Relaxed structures from a DFT study of Ta substituting for Co at the coincidence interface of Si-terminated CoSi2(111) with two sheets of graphene

They can include metastable forms and reference structures, such as a clean host or a free molecule. Learned potentials proposed many of the starting structures, and made any amorphous part.

A periodic cell (31 Co, 64 Si and 1 Ta atoms), relaxed in r2SCAN+rVV10:
96
Lattice="10.6141 0 0 0 10.6141 0 0 0 10.6141" pbc="T T T"
Ta 5.301 2.646 0.001
Co 7.929 2.633 0
Co 5.299 5.26 -0.001
Co 10.607 5.305 0
Co 2.674 7.981 0.001
Co 7.926 7.979 0
Co 10.607 10.606 0
Si 1.292 1.322 1.328
Si 9.307 1.325 1.331
Si 1.301 3.974 1.33
Si 9.3 3.973 1.327
Si 1.317 6.649 1.319
Si 3.969 6.638 1.332
Si 6.631 6.634 1.329
Si 9.284 6.65 1.322
Si 1.296 9.269 1.332
Si 3.987 9.277 1.314
Si 6.615 9.28 1.318
Si 9.303 9.264 1.328
Si 3.853 1.229 1.448
Si 6.74 1.217 1.441
Si 3.853 4.088 1.449
Si 6.745 4.088 1.449
Co 5.299 2.635 2.631
Co 5.3 7.978 2.627
Co 10.607 2.644 2.657
Co 2.611 5.337 2.688
Co 7.987 5.336 2.687
Co 10.606 7.955 2.658
Co 2.64 10.573 2.66
Co 7.963 10.575 2.664
Si 1.314 1.311 3.988
Si 3.971 1.322 4.009
Si 6.627 1.325 4.009
Si 9.287 1.31 3.985
Si 1.307 3.971 3.993
Si 3.97 3.976 4.001
Si 6.629 3.973 3.999
Si 9.293 3.975 3.996
Si 1.301 6.645 3.999
Si 3.981 6.648 3.984
Si 6.619 6.649 3.986
Si 9.299 6.64 3.997
Si 1.315 9.273 3.985
Si 3.97 9.268 4.004
Si 6.631 9.265 4
Si 9.287 9.275 3.989
Co 2.642 2.644 5.308
Co 7.958 2.643 5.307
Co 5.3 5.305 5.307
Co 10.607 5.302 5.307
Co 2.643 7.955 5.307
Co 7.958 7.954 5.306
Co 5.3 10.606 5.307
Co 10.607 10.603 5.307
Si 1.314 1.309 6.626
Si 3.97 1.324 6.606
Si 6.63 1.322 6.604
Si 9.285 1.311 6.63
Si 1.306 3.976 6.623
Si 3.972 3.973 6.613
Si 6.627 3.975 6.616
Si 9.296 3.97 6.618
Si 1.303 6.641 6.614
Si 6.622 6.647 6.628
Si 9.296 6.644 6.617
Si 3.98 6.651 6.63
Si 1.312 9.273 6.627
Si 3.973 9.266 6.611
Si 6.63 9.268 6.611
Si 9.287 9.272 6.627
Co 2.612 5.338 7.926
Co 7.989 5.336 7.925
Co 5.299 2.635 7.983
Co 10.608 2.644 7.957
Co 5.301 7.979 7.987
Co 10.607 7.954 7.956
Co 2.638 10.573 7.951
Co 7.96 10.574 7.954
Si 3.86 1.22 9.169
Si 6.742 1.226 9.167
Si 3.852 4.089 9.167
Si 6.748 4.087 9.164
Si 1.292 1.323 9.286
Si 9.309 1.322 9.283
Si 1.302 3.973 9.284
Si 9.298 3.974 9.287
Si 3.971 6.636 9.282
Si 6.629 6.636 9.285
Si 9.286 6.648 9.292
Si 1.314 6.652 9.296
Si 1.299 9.265 9.282
Si 3.986 9.282 9.3
Si 6.618 9.273 9.295
Si 9.302 9.268 9.285
Co 2.672 2.634 10.613

A periodic cell (31 Co, 64 Si and 1 Ta atoms), relaxed in r2SCAN+rVV10:
96
Lattice="10.6141 0 0 0 10.6141 0 0 0 10.6141" pbc="T T T"
Co 2.674 2.604 0.009
Co 7.839 2.597 0.008
Co 5.22 5.299 0.01
Co 10.559 5.301 0.006
Co 2.676 7.998 0.009
Co 7.842 8.003 0.008
Ta 6.074 10.605 0.008
Co 10.59 10.609 0.007
Si 1.315 1.31 1.326
Si 4.068 1.311 1.325
Si 9.264 1.309 1.324
Si 1.283 3.949 1.312
Si 9.233 3.957 1.314
Si 9.23 6.643 1.318
Si 1.285 6.654 1.308
Si 1.313 9.29 1.327
Si 4.069 9.292 1.322
Si 9.267 9.293 1.319
Si 3.905 3.985 1.36
Si 6.561 4.045 1.355
Si 3.906 6.617 1.362
Si 6.563 6.555 1.351
Si 6.682 1.645 1.66
Si 6.685 8.953 1.663
Co 10.565 2.62 2.634
Co 10.564 7.98 2.634
Co 2.674 10.608 2.617
Co 7.839 10.606 2.612
Co 2.543 5.303 2.655
Co 7.938 5.3 2.653
Co 5.218 2.76 2.773
Co 5.218 7.843 2.773
Si 1.285 1.297 3.96
Si 3.909 1.341 3.999
Si 9.231 1.302 3.97
Si 1.237 3.962 3.977
Si 3.846 4.012 4.026
Si 6.617 4.013 4.027
Si 9.25 3.965 3.981
Si 1.237 6.64 3.981
Si 3.846 6.592 4.024
Si 6.616 6.59 4.03
Si 9.252 6.636 3.977
Si 1.285 9.306 3.957
Si 3.906 9.261 4.002
Si 9.23 9.299 3.974
Si 6.559 1.34 4.061
Si 6.563 9.261 4.06
Co 2.543 2.638 5.313
Co 7.938 2.64 5.316
Co 5.235 5.303 5.319
Co 10.556 5.301 5.315
Co 2.542 7.965 5.316
Co 7.939 7.961 5.315
Co 5.223 10.609 5.314
Co 10.558 10.608 5.314
Si 3.907 1.346 6.63
Si 6.563 1.337 6.57
Si 3.846 4.007 6.605
Si 6.615 4.014 6.605
Si 1.239 6.636 6.65
Si 3.844 6.596 6.609
Si 6.619 6.589 6.605
Si 3.911 9.257 6.627
Si 6.561 9.264 6.571
Si 1.286 1.293 6.668
Si 9.229 1.304 6.659
Si 1.238 3.965 6.652
Si 9.253 3.963 6.652
Si 9.252 6.639 6.653
Si 1.285 9.311 6.672
Si 9.231 9.297 6.657
Co 5.217 2.758 7.861
Co 5.218 7.845 7.862
Co 10.568 2.62 7.994
Co 2.543 5.3 7.978
Co 7.937 5.3 7.977
Co 10.568 7.982 7.994
Co 2.677 10.608 8.012
Co 7.84 10.609 8.018
Si 6.685 1.647 8.97
Si 6.691 8.953 8.967
Si 1.315 1.312 9.305
Si 4.068 1.305 9.309
Si 9.267 1.308 9.306
Si 1.285 3.943 9.319
Si 3.905 3.989 9.275
Si 6.562 4.045 9.278
Si 9.23 3.959 9.314
Si 3.907 6.614 9.272
Si 6.56 6.555 9.281
Si 9.234 6.641 9.31
Si 1.285 6.66 9.322
Si 1.316 9.288 9.303
Si 4.068 9.296 9.312
Si 9.266 9.295 9.307

A periodic cell (32 Co and 64 Si atoms), relaxed in r2SCAN+rVV10:
96
Lattice="10.6141 0 0 0 10.6141 0 0 0 10.6141" pbc="T T T"
Co 2.614 2.647 0.008
Co 7.921 2.648 0.008
Co 5.268 5.301 0.008
Co 10.575 5.301 0.008
Co 2.614 7.955 0.008
Co 7.921 7.954 0.008
Co 5.269 10.608 0.009
Co 10.575 10.608 0.008
Si 1.288 1.318 1.333
Si 3.941 1.323 1.337
Si 6.596 1.318 1.334
Si 9.248 1.323 1.337
Si 1.287 3.977 1.337
Si 3.941 3.971 1.333
Si 6.594 3.977 1.337
Si 9.249 3.972 1.333
Si 1.288 6.625 1.333
Si 3.94 6.63 1.337
Si 6.595 6.625 1.333
Si 9.248 6.63 1.337
Si 1.287 9.284 1.337
Si 3.942 9.279 1.333
Si 6.595 9.284 1.338
Si 9.249 9.278 1.333
Co 5.268 2.647 2.662
Co 10.575 2.647 2.662
Co 2.614 5.301 2.662
Co 7.921 5.301 2.662
Co 5.268 7.954 2.662
Co 10.575 7.954 2.662
Co 2.614 10.608 2.662
Co 7.922 10.608 2.662
Si 1.287 1.323 3.99
Si 3.941 1.318 3.987
Si 6.594 1.323 3.991
Si 9.249 1.318 3.987
Si 1.288 3.971 3.987
Si 3.94 3.977 3.991
Si 6.595 3.971 3.987
Si 9.247 3.977 3.991
Si 1.287 6.63 3.99
Si 3.941 6.625 3.987
Si 6.594 6.63 3.99
Si 9.248 6.625 3.987
Si 1.288 9.278 3.987
Si 3.94 9.284 3.99
Si 6.595 9.278 3.987
Si 9.248 9.284 3.991
Co 2.614 2.647 5.315
Co 7.921 2.647 5.315
Co 5.268 5.301 5.315
Co 10.575 5.301 5.315
Co 2.614 7.954 5.315
Co 7.921 7.954 5.315
Co 5.268 10.608 5.315
Co 10.575 10.608 5.316
Si 1.288 1.318 6.64
Si 3.94 1.323 6.644
Si 6.595 1.318 6.64
Si 9.248 1.323 6.644
Si 1.287 3.977 6.644
Si 3.941 3.971 6.64
Si 6.594 3.977 6.644
Si 9.248 3.971 6.64
Si 1.288 6.625 6.64
Si 3.94 6.63 6.644
Si 6.595 6.625 6.64
Si 9.247 6.63 6.644
Si 1.287 9.284 6.644
Si 3.941 9.278 6.64
Si 6.594 9.284 6.644
Si 9.249 9.278 6.64
Co 5.268 2.647 7.969
Co 10.575 2.647 7.969
Co 2.614 5.301 7.969
Co 7.921 5.301 7.969
Co 5.268 7.954 7.969
Co 10.575 7.954 7.969
Co 2.614 10.608 7.969
Co 7.921 10.608 7.968
Si 1.287 1.323 9.297
Si 3.942 1.318 9.294
Si 6.594 1.324 9.297
Si 9.248 1.318 9.294
Si 1.288 3.971 9.294
Si 3.94 3.977 9.298
Si 6.595 3.971 9.294
Si 9.248 3.977 9.297
Si 1.287 6.63 9.298
Si 3.941 6.625 9.294
Si 6.594 6.63 9.298
Si 9.249 6.625 9.294
Si 1.288 9.278 9.294
Si 3.941 9.284 9.298
Si 6.596 9.278 9.293
Si 9.247 9.284 9.298

A periodic cell (84 C, 35 Co, 72 Si and 1 Ta atoms), relaxed in r2SCAN+rVV10 with the first 69 atoms held:
192
Lattice="5.6295 9.7506 0 -11.259 0 0 0 0 20.6422" pbc="T T T"
C -9.938 0.454 15.361
C -2.432 0.453 15.366
C -4.844 0.918 15.366
C -1.091 0.918 15.361
C -7.257 1.382 15.364
C -3.504 1.382 15.369
C -9.669 1.847 15.358
C -5.916 1.847 15.364
C -8.33 2.31 15.364
C -0.823 2.311 15.358
C -3.235 2.775 15.366
C 0.517 2.775 15.361
C -5.648 3.239 15.358
C -1.894 3.239 15.364
C -8.061 3.704 15.366
C -4.308 3.704 15.361
C -6.72 4.168 15.361
C 0.786 4.169 15.366
C -1.627 4.632 15.364
C 2.126 4.632 15.369
C -4.04 5.097 15.358
C -0.287 5.098 15.364
C -6.452 5.561 15.358
C -2.7 5.56 15.364
C -5.112 6.025 15.361
C 2.394 6.025 15.366
C -0.019 6.489 15.358
C 3.735 6.489 15.364
C -2.432 6.954 15.366
C 1.321 6.954 15.361
C -4.844 7.419 15.366
C -1.091 7.419 15.361
C -3.504 7.883 15.369
C 4.002 7.883 15.364
C -5.916 8.348 15.364
C 1.59 8.347 15.358
C -0.823 8.812 15.358
C 2.929 8.811 15.364
C -3.236 9.276 15.366
C 0.517 9.275 15.361
C -1.895 9.74 15.364
C 5.611 9.74 15.358
Si -9.134 0.296 18.769
Si -5.378 0.299 18.769
Si -1.629 0.3 18.769
Si -3.504 3.547 18.769
Si 0.252 3.55 18.769
Si -7.258 3.551 18.769
Si -5.378 6.8 18.769
Si -1.629 6.801 18.769
Si 2.125 6.797 18.769
Co -9.133 2.464 19.424
Co -5.382 2.466 19.424
Co -1.626 2.467 19.424
Co -7.255 5.717 19.424
Co -3.503 5.714 19.424
Co 0.248 5.716 19.424
Co -5.382 8.966 19.424
Co -1.626 8.968 19.424
Co 2.126 8.964 19.424
Si -7.257 1.382 20.189
Si -3.504 1.382 20.186
Si 0.249 1.382 20.189
Si -5.38 4.632 20.189
Si -1.627 4.632 20.189
Si 2.126 4.632 20.186
Si -3.504 7.883 20.186
Si 0.249 7.883 20.189
Si 4.002 7.883 20.189
Si -9.138 2.455 1.068
Si -5.38 2.462 1.075
Si -1.618 2.455 1.067
Si -7.252 5.722 1.066
Si -3.505 5.723 1.066
Si 0.251 5.714 1.064
Si -5.379 8.963 1.063
Si -1.635 8.962 1.068
Si 2.138 8.961 1.067
Co -1.623 4.631 1.837
Co 2.128 4.63 1.837
Co 0.252 7.88 1.838
Co -7.266 1.373 1.864
Co -3.491 1.373 1.859
Co 0.253 1.371 1.854
Co -5.379 4.642 1.86
Co -3.509 7.884 1.852
Co 4.011 7.883 1.854
Si -9.137 0.291 2.645
Si -5.377 0.295 2.568
Si -1.619 0.293 2.639
Si -7.256 3.548 2.569
Si -3.499 3.548 2.565
Si 0.253 3.545 2.579
Si -5.378 6.802 2.642
Si -1.626 6.798 2.578
Si 2.129 6.797 2.578
Si 0.251 1.369 4.136
Si -1.625 4.621 4.133
Si 2.124 4.621 4.133
Si -3.504 7.872 4.135
Si 0.25 7.869 4.135
Si 4.007 7.873 4.136
Si -7.291 1.351 4.167
Si -3.473 1.351 4.162
Si -5.381 4.656 4.163
Co -5.382 0.282 4.865
Co -7.262 3.537 4.866
Co -3.501 3.537 4.859
Co 0.25 3.533 4.883
Co -1.628 6.789 4.881
Co 2.131 6.789 4.882
Co -9.173 0.263 4.985
Co -1.589 0.265 4.977
Co -5.379 6.83 4.98
Si -5.381 2.453 5.621
Si -1.628 2.455 5.647
Si -7.257 5.701 5.649
Si -3.501 5.7 5.644
Si 0.252 5.704 5.627
Si 2.123 8.953 5.646
Si -9.133 2.454 5.654
Si -5.382 8.951 5.708
Si -1.626 8.952 5.653
Si -5.378 0.289 7.16
Si -7.25 3.532 7.161
Si -3.504 3.529 7.153
Si 0.254 3.558 7.159
Si -1.602 6.772 7.156
Si 2.112 6.774 7.161
Si -9.219 0.229 7.299
Si -1.544 0.24 7.291
Si -5.37 6.879 7.296
Co -9.115 2.447 7.93
Co -5.375 2.451 7.901
Co -1.639 2.453 7.923
Co -7.244 5.691 7.924
Co -3.503 5.681 7.917
Co 0.255 5.701 7.926
Co -1.618 8.964 7.931
Co 2.124 8.964 7.92
Si -7.212 1.392 8.539
Si -3.536 1.389 8.535
Si -5.375 4.577 8.53
Si -1.622 4.617 8.568
Si 2.131 4.619 8.565
Si 3.834 7.77 8.647
Si 0.255 7.87 8.562
Si 0.246 1.592 8.653
Si -3.299 7.74 8.662
Ta -5.351 8.958 9.248
C -4.757 8.782 11.827
C -8.779 0.894 11.949
C 0.066 1.365 11.936
C -3.953 6.458 11.94
C -5.03 7.381 11.889
C -2.343 8.322 11.948
C 4.077 9.247 11.918
C -3.41 9.253 11.897
C 5.421 9.718 11.852
C -6.368 0.427 11.985
C -2.619 0.428 11.958
C -5.029 0.892 11.99
C -7.439 1.357 11.978
C -9.853 1.824 11.972
C -2.348 1.82 11.966
C -4.76 2.284 11.989
C -1.008 2.287 11.975
C -7.172 2.75 11.999
C -3.42 2.748 11.982
C -5.832 3.212 11.998
C 1.674 3.213 12.004
C -8.244 3.677 12.01
C -0.738 3.679 11.996
C -3.151 4.141 11.983
C 0.601 4.142 12.007
C -5.564 4.604 11.99
C -1.811 4.606 11.988
C -7.978 5.069 12.015
C -4.223 5.068 11.976
C -6.638 5.531 11.998
C 0.869 5.534 12.014
C -1.542 6 11.986
C 2.209 5.997 12.015
C -0.203 6.463 12.006
C -6.372 6.921 11.959
C -2.614 6.927 11.952
C 2.476 7.39 12.003
C 0.066 7.856 12.004
C 3.813 7.851 11.972
C 1.405 8.32 12.001
C -1.006 8.786 11.987
C 1.672 9.713 11.986

A periodic cell (84 C, 35 Co, 72 Si and 1 Ta atoms), relaxed in r2SCAN+rVV10 with the first 69 atoms held:
192
Lattice="5.6295 9.7506 0 -11.259 0 0 0 0 20.6422" pbc="T T T"
C -9.938 0.454 15.361
C -2.432 0.453 15.366
C -4.844 0.918 15.366
C -1.091 0.918 15.361
C -7.257 1.382 15.364
C -3.504 1.382 15.369
C -9.669 1.847 15.358
C -5.916 1.847 15.364
C -8.33 2.31 15.364
C -0.823 2.311 15.358
C -3.235 2.775 15.366
C 0.517 2.775 15.361
C -5.648 3.239 15.358
C -1.894 3.239 15.364
C -8.061 3.704 15.366
C -4.308 3.704 15.361
C -6.72 4.168 15.361
C 0.786 4.169 15.366
C -1.627 4.632 15.364
C 2.126 4.632 15.369
C -4.04 5.097 15.358
C -0.287 5.098 15.364
C -6.452 5.561 15.358
C -2.7 5.56 15.364
C -5.112 6.025 15.361
C 2.394 6.025 15.366
C -0.019 6.489 15.358
C 3.735 6.489 15.364
C -2.432 6.954 15.366
C 1.321 6.954 15.361
C -4.844 7.419 15.366
C -1.091 7.419 15.361
C -3.504 7.883 15.369
C 4.002 7.883 15.364
C -5.916 8.348 15.364
C 1.59 8.347 15.358
C -0.823 8.812 15.358
C 2.929 8.811 15.364
C -3.236 9.276 15.366
C 0.517 9.275 15.361
C -1.895 9.74 15.364
C 5.611 9.74 15.358
Si -9.134 0.296 18.769
Si -5.378 0.299 18.769
Si -1.629 0.3 18.769
Si -3.504 3.547 18.769
Si 0.252 3.55 18.769
Si -7.258 3.551 18.769
Si -5.378 6.8 18.769
Si -1.629 6.801 18.769
Si 2.125 6.797 18.769
Co -9.133 2.464 19.424
Co -5.382 2.466 19.424
Co -1.626 2.467 19.424
Co -7.255 5.717 19.424
Co -3.503 5.714 19.424
Co 0.248 5.716 19.424
Co -5.382 8.966 19.424
Co -1.626 8.968 19.424
Co 2.126 8.964 19.424
Si -7.257 1.382 20.189
Si -3.504 1.382 20.186
Si 0.249 1.382 20.189
Si -5.38 4.632 20.189
Si -1.627 4.632 20.189
Si 2.126 4.632 20.186
Si -3.504 7.883 20.186
Si 0.249 7.883 20.189
Si 4.002 7.883 20.189
Si -9.125 2.458 1.068
Si -5.371 2.463 1.07
Si -1.616 2.457 1.068
Si -7.243 5.71 1.066
Si -3.497 5.709 1.066
Si 0.259 5.707 1.067
Si -5.37 8.948 1.063
Si -1.622 8.95 1.069
Si 2.142 8.949 1.069
Co -7.25 1.371 1.847
Co -3.487 1.37 1.845
Co 0.261 1.369 1.842
Co -1.617 4.624 1.845
Co 2.14 4.626 1.844
Co -3.498 7.866 1.845
Co 4.02 7.866 1.848
Co -5.369 4.633 1.853
Co 0.261 7.867 1.85
Si -9.122 0.281 2.587
Si -5.367 0.287 2.57
Si -1.612 0.282 2.591
Si -7.242 3.539 2.581
Si -3.492 3.539 2.58
Si 0.263 3.537 2.574
Si -5.366 6.788 2.646
Si -1.62 6.787 2.591
Si 2.145 6.787 2.593
Si -7.244 1.341 4.15
Si -3.471 1.341 4.148
Si 0.269 1.351 4.131
Si -1.611 4.602 4.145
Si 2.151 4.602 4.145
Si -3.486 7.844 4.129
Si 4.026 7.843 4.131
Si -5.359 4.629 4.151
Si 0.272 7.832 4.153
Co -9.128 0.255 4.894
Co -5.355 0.251 4.862
Co -1.587 0.253 4.899
Co -7.229 3.518 4.882
Co -3.486 3.517 4.879
Co 0.271 3.516 4.871
Co -1.617 6.762 4.904
Co 2.162 6.76 4.909
Co -5.357 6.798 4.975
Si -9.1 2.434 5.639
Si -5.357 2.417 5.628
Si -1.614 2.433 5.641
Si -1.597 8.933 5.637
Si 2.146 8.931 5.646
Si -7.236 5.662 5.692
Si -3.475 5.662 5.687
Si 0.273 5.681 5.652
Si -5.354 8.956 5.702
Si -9.137 0.235 7.17
Si -5.344 0.218 7.161
Si -1.559 0.231 7.177
Si -7.233 3.506 7.18
Si -3.465 3.506 7.176
Si 0.28 3.515 7.165
Si -1.613 6.728 7.204
Si 2.181 6.726 7.211
Si -5.35 6.761 7.195
Co -9.099 2.374 7.931
Co -5.347 2.386 7.912
Co -1.601 2.375 7.932
Co 0.282 5.674 7.927
Co -1.642 8.92 7.93
Co 2.216 8.912 7.943
Co -7.207 5.658 8
Co -3.484 5.659 7.991
Si -7.197 1.335 8.54
Si -3.5 1.332 8.542
Si 0.28 1.427 8.572
Si -1.587 4.558 8.56
Si 2.151 4.554 8.564
Si 0.282 7.853 8.552
Si -5.348 4.441 8.679
Si -3.382 7.841 8.732
Si 3.977 7.837 8.753
Ta -5.311 6.686 9.827
C -5.761 3.818 11.931
C -3.066 4.754 11.919
C -5.493 5.22 11.879
C -1.734 5.224 11.948
C -4.142 5.689 11.885
C -6.573 6.154 11.917
C -3.874 7.086 11.892
C -6.303 7.557 11.935
C -2.526 7.554 11.934
C -4.956 8.024 11.91
C -4.684 9.422 11.939
C -8.975 0.125 11.958
C -1.474 0.123 11.994
C -3.882 0.583 12.008
C -0.128 0.589 11.977
C -6.293 1.048 11.991
C -2.543 1.049 11.999
C -8.708 1.514 11.979
C -4.955 1.512 11.993
C -7.365 1.975 11.976
C 0.141 1.979 11.993
C -9.779 2.441 11.99
C -2.271 2.443 11.982
C -4.687 2.901 11.959
C -0.933 2.907 11.99
C -7.097 3.365 11.959
C -3.341 3.369 11.95
C 1.747 3.834 11.987
C -8.174 4.298 11.965
C -0.663 4.297 11.98
C 0.677 4.762 11.988
C -7.918 5.686 11.953
C 0.943 6.153 11.986
C -1.465 6.622 11.952
C 2.28 6.618 11.982
C -0.127 7.085 11.982
C 2.548 8.017 11.999
C 0.139 8.477 11.999
C 3.878 8.491 11.987
C -2.268 8.943 11.963
C 1.479 8.944 12.012
C -0.931 9.405 11.992

A periodic cell (84 C, 35 Co, 72 Si and 1 Ta atoms), relaxed in r2SCAN+rVV10 with the first 69 atoms held:
192
Lattice="5.6295 9.7506 0 -11.259 0 0 0 0 20.6422" pbc="T T T"
C -9.938 0.454 15.361
C -2.432 0.453 15.366
C -4.844 0.918 15.366
C -1.091 0.918 15.361
C -7.257 1.382 15.364
C -3.504 1.382 15.369
C -9.669 1.847 15.358
C -5.916 1.847 15.364
C -8.33 2.31 15.364
C -0.823 2.311 15.358
C -3.235 2.775 15.366
C 0.517 2.775 15.361
C -5.648 3.239 15.358
C -1.894 3.239 15.364
C -8.061 3.704 15.366
C -4.308 3.704 15.361
C -6.72 4.168 15.361
C 0.786 4.169 15.366
C -1.627 4.632 15.364
C 2.126 4.632 15.369
C -4.04 5.097 15.358
C -0.287 5.098 15.364
C -6.452 5.561 15.358
C -2.7 5.56 15.364
C -5.112 6.025 15.361
C 2.394 6.025 15.366
C -0.019 6.489 15.358
C 3.735 6.489 15.364
C -2.432 6.954 15.366
C 1.321 6.954 15.361
C -4.844 7.419 15.366
C -1.091 7.419 15.361
C -3.504 7.883 15.369
C 4.002 7.883 15.364
C -5.916 8.348 15.364
C 1.59 8.347 15.358
C -0.823 8.812 15.358
C 2.929 8.811 15.364
C -3.236 9.276 15.366
C 0.517 9.275 15.361
C -1.895 9.74 15.364
C 5.611 9.74 15.358
Si -9.134 0.296 18.769
Si -5.378 0.299 18.769
Si -1.629 0.3 18.769
Si -3.504 3.547 18.769
Si 0.252 3.55 18.769
Si -7.258 3.551 18.769
Si -5.378 6.8 18.769
Si -1.629 6.801 18.769
Si 2.125 6.797 18.769
Co -9.133 2.464 19.424
Co -5.382 2.466 19.424
Co -1.626 2.467 19.424
Co -7.255 5.717 19.424
Co -3.503 5.714 19.424
Co 0.248 5.716 19.424
Co -5.382 8.966 19.424
Co -1.626 8.968 19.424
Co 2.126 8.964 19.424
Si -7.257 1.382 20.189
Si -3.504 1.382 20.186
Si 0.249 1.382 20.189
Si -5.38 4.632 20.189
Si -1.627 4.632 20.189
Si 2.126 4.632 20.186
Si -3.504 7.883 20.186
Si 0.249 7.883 20.189
Si 4.002 7.883 20.189
Si -9.127 2.465 1.068
Si -5.397 2.466 1.071
Si -1.624 2.469 1.064
Si -7.256 5.708 1.066
Si -3.503 5.721 1.068
Si 0.253 5.716 1.067
Si -5.372 8.967 1.064
Si -1.629 8.972 1.069
Si 2.121 8.964 1.064
Co -3.514 1.386 1.827
Co 0.26 1.384 1.835
Co -5.38 4.634 1.847
Co -1.623 4.633 1.843
Co 2.127 4.631 1.843
Co -3.5 7.891 1.845
Co 0.249 7.884 1.843
Co 4.003 7.875 1.82
Co -7.269 1.379 1.87
Si -1.628 0.298 2.518
Si -9.141 0.298 2.632
Si -5.385 0.301 2.585
Si -7.255 3.55 2.595
Si -3.503 3.55 2.578
Si 0.254 3.547 2.584
Si -5.379 6.802 2.58
Si -1.627 6.801 2.573
Si 2.129 6.798 2.58
Si -3.541 1.392 4.116
Si 0.243 1.375 4.128
Si -5.366 4.635 4.146
Si -1.62 4.628 4.134
Si 2.133 4.626 4.14
Si -3.499 7.889 4.141
Si 0.25 7.878 4.136
Si 4.014 7.876 4.111
Si -7.291 1.375 4.179
Co -1.663 0.305 4.782
Co -5.395 0.292 4.895
Co -3.495 3.54 4.886
Co 0.26 3.536 4.889
Co -7.247 3.566 4.905
Co -5.369 6.814 4.88
Co -1.623 6.801 4.875
Co 2.142 6.796 4.881
Co -9.194 0.28 4.972
Si -1.612 2.467 5.628
Si -3.485 5.711 5.634
Si 0.246 5.707 5.623
Si 2.1 8.953 5.627
Si -9.12 2.468 5.67
Si -5.376 2.461 5.662
Si -7.237 5.733 5.678
Si -1.645 8.962 5.663
Si -5.457 8.961 5.761
Si -1.752 0.349 6.963
Si -5.283 6.758 7.132
Si 2.122 6.782 7.124
Si -5.358 0.273 7.2
Si -3.442 3.509 7.18
Si 0.282 3.528 7.18
Si -7.201 3.608 7.206
Si -1.612 6.792 7.166
Si -9.221 0.268 7.278
Co -9.043 2.508 7.946
Co -3.435 5.669 7.921
Co 0.259 5.698 7.903
Co -1.635 8.963 7.938
Co -1.557 2.339 7.979
Co -5.354 2.458 7.951
Co -7.166 5.814 8.024
Co 2.213 8.96 7.99
Ta -5.867 8.881 8.478
Si -7.213 1.379 8.577
Si -3.533 1.406 8.591
Si -5.307 4.589 8.582
Si -1.586 4.555 8.581
Si 2.166 4.668 8.556
Si 0.263 7.875 8.558
Si -3.472 7.851 8.654
Si 0.437 1.575 8.786
Si 3.329 7.502 9.163
C -6.312 0.376 12.025
C -8.725 0.841 12.033
C -4.972 0.841 12.028
C -7.384 1.305 12.02
C -9.796 1.77 12.046
C -2.291 1.77 12.039
C -4.704 2.234 12.025
C -0.951 2.234 12.047
C -7.116 2.699 12.027
C -3.364 2.698 12.025
C -5.776 3.162 12.03
C 1.731 3.163 12.042
C -8.188 3.626 12.04
C -0.682 3.626 12.033
C -3.095 4.091 12.021
C 0.658 4.09 12.039
C -5.507 4.555 12.042
C -1.755 4.556 12.02
C -4.167 5.02 12.035
C 0.925 5.483 12.043
C -1.486 5.949 12.024
C -3.898 6.412 12.041
C -0.147 6.412 12.037
C -2.558 6.878 12.028
C 0.121 7.806 12.042
C -2.29 8.271 12.033
C -0.951 8.735 12.034
C -3.362 9.199 12.038
C 1.729 9.663 12.045
C -2.56 0.378 12.052
C 0.122 1.307 12.057
C -7.92 5.019 12.057
C -6.58 5.483 12.064
C 2.265 5.945 12.06
C -6.31 6.875 12.082
C -4.97 7.34 12.063
C 2.532 7.341 12.065
C 3.877 7.805 12.083
C 1.46 8.271 12.057
C -4.702 8.734 12.053
C 4.143 9.2 12.07
C 5.484 9.664 12.063
